Computed values

HSE06 gives Al3 As2 In1 P2 [Cmm2] (on the lattice of GaAl3P2As2) a calculated band gap of 1.93 eV.

HSE06 predicts that Mg1 N1 Zr2 [C2/m] has a calculated band gap of 0.00 eV.

HSE06 gives Mg1 Ni9 Y2 [R3m] (+1.5% biaxial strain in the (10-10) plane, other dimensions held) a magnetic moment of 0.27 μB per atom.

r²SCAN gives Ag1 Hg2 In1 S4 [Cm] a lattice constant a of 15.22 Å, a lattice constant b of 4.149 Å, a lattice constant c of 7.211 Å, a density of 6.148 g/cm³, a mean distance to the nearest neighbour of 2.495 Å and a β of the conventional cell of 116.9 °.

HSEsol gives BaNiPdP4 [I-4m2] (-1% uniaxial strain along [100]) a volume of 18.0 Å³ per atom.

GGA-PBEsol predicts that Fe3 Ni1 [Immm] (at 2 GPa) has a lattice constant a of 2.877 Å, a lattice constant b of 3.913 Å, a lattice constant c of 7.807 Å, a density of 8.547 g/cm³ and a mean distance to the nearest neighbour of 2.411 Å.

PET-OMAD-S (machine-learned potential) predicts that Au5 Bi1 Cu4 [P3m1] (remark: without LO-TO splitting) has a highest zone-center phonon of 202 cm⁻¹.

HSE06 predicts that NaMgBiI6 [P312] has a calculated smallest direct gap of 3.536 eV and a hole mass (harmonic mean over directions) of 1.363 m_e.

B3LYP predicts that ordered Si₀.₅Ge₀.₃₇₅Sn₀.₁₂₅ [Pmm2] (+4.5% biaxial strain in the (010) plane) (remark: doubtful) has a calculated band gap of 0.96 eV.

GGA-PBEsol gives Hg3 Mg1 S2 Se1 Te1 [Pm] a volume of 27.8 Å³ per atom.

PET-OMat-S (machine-learned potential) predicts that Pt1 Ta1 W2 [Fm-3m] has a bulk modulus of 239 GPa.

GGA-PBEsol gives Bi1 Mg1 Ta1 [P4/nmm] a volume of 22.0 Å³ per atom.